Simulation summary

r2SCAN on HSE06 geometries predicts that Ge_Si–V_Si in diamond cubic Si [Fd-3m] (charge -1, spin 3/2, about C3v symmetry, nucleus: Si with 3 Si at 2.36 to 2.37 Å, with the most spin, mean of 3 alike) (remark: the ground state is unsure; the isotropic part lacks core polarization) has an isotropic ²⁹Si hyperfine parameter A_iso of -161 MHz and an anisotropic ²⁹Si hyperfine constant b (A∥ = a + 2b) of -14.6 MHz.